First-principles data

1. tetragonal SnAg8 in I4/mmm, Pb-for-Ag substitution (next to 10 Ag and 2 Sn), 1/24 substitution: r2SCAN substitution energy 0.64 eV
2. trigonal Sn3SeTe2 in P-3m1, S-for-Se substitution, 1/4 substitution: r2SCAN (remark: doubtful: the cells may differ in a second way, such as a distortion that only some of them made, so their differences needn't come from the stated change) substitution energy -0.12 eV
3. orthorhombic MgCa2O3 in Immm, S-for-O substitution (site 2 of 2), 1/15 substitution: PBEsol substitution energy 3.17 eV
4. tetragonal CrMnYSi2 in I-4m2, Cu-for-Mn substitution, 1/5 substitution: HSE06 substitution energy 0.21 eV
5. Ti4Ag3 in I4/mmm, Hf substituting for Ti (site 1 of 2), 1 in 20: vdW-DF-cx (remark: doubtful: it includes the strain energy of another functional's geometry) substitution energy 0.06 eV
6. GaSF, Ge-for-Ga substitution in a sheet, 1/12 substitution: BLYP (remark: doubtful: it includes the strain energy of another functional's geometry) substitution energy 1.92 eV
7. cubic ZrBaO3 in Pm-3m, Ce-for-Zr substitution, 1/7 substitution: PET-OMat-S (machine-learned potential) substitution energy 0.93 eV
8. orthorhombic SnIn3AuSb in Pmm2, Bi-for-Sn substitution, 1/4 substitution: r2SCAN (remark: doubtful) substitution energy -0.12 eV
9. cubic Y4Sb3 in I-43d, In-for-Sb substitution, 1/12 substitution: r2SCAN substitution energy 1.41 eV
10. tetragonal Ga3In in P4mm, Mg-for-In substitution, 1/8 substitution: vdW-DF-cx (remark: doubtful: it includes the strain energy of another functional's geometry) substitution energy -0.37 eV
11. orthorhombic NbCu3S2Te2 in Cmm2, I-for-Te substitution, 1/8 substitution: MACE-MPA-0 (machine-learned potential) substitution energy 0.12 eV
12. tetragonal Mo7Nb in P4/mmm, Ta-for-Nb substitution, 1/4 substitution: MACE-MPA-0 (machine-learned potential) substitution energy -0.13 eV
13. MgIn2SnAs4 in I-42m, Ge substituting for In, 1 in 10: HSE06 substitution energy 1.30 eV
14. Sc4GeC2Bi in P-6m2, P substituting for C, 1 in 8: r2SCAN (remark: doubtful: the cells may differ in a second way, such as a distortion that only some of them made, so their differences needn't come from the stated change) substitution energy -0.86 eV
15. triclinic HgCd4S4Se in P1, Sb-for-S substitution (site 4 of 4), 1/16 substitution: r2SCAN substitution energy 2.21 eV
16. Ta2CS2, Nb-for-Ta substitution in a sheet, 1/14 substitution: r2SCAN substitution energy 0.04 eV
17. triclinic Cu13Au2 in P-1, Ag-for-Au substitution, 1/4 substitution: PBEsol substitution energy 0.40 eV
18. alpha-PbO2, In-for-Pb substitution, 1/8 substitution: r2SCAN+rVV10 substitution energy -0.18 eV
19. monoclinic FeRuTe4 in P2/m, I-for-Te substitution (3-fold site), 1/16 substitution: WC (remark: doubtful: it includes the strain energy of another functional's geometry) substitution energy 0.89 eV
20. BaH5O3Br in P4/nmm, S substituting for Br, 1 in 4: HSE06+D3(BJ) (remark: doubtful: it includes the strain energy of another functional's geometry) substitution energy 2.95 eV
21. cubic FeMnAs in F-43m, Mg-for-Mn substitution, 1/8 substitution: SevenNet-l3i5 (machine-learned potential) substitution energy 0.84 eV
22. L12 GaFe3 in Pm-3m, Pb-for-Ga substitution, 1/8 substitution: TM (remark: doubtful: it includes the strain energy of another functional's geometry) substitution energy 2.39 eV
23. monoclinic Al3In2P5 in Cm, Ga-for-Al substitution (site 2 of 3), 1/9 substitution: PBEsol substitution energy 0.39 eV
24. SiTe in R-3m, Ni substituting for Si, 1 in 14: r2SCAN (remark: doubtful: it includes the strain energy of another functional's geometry) substitution energy 0.11 eV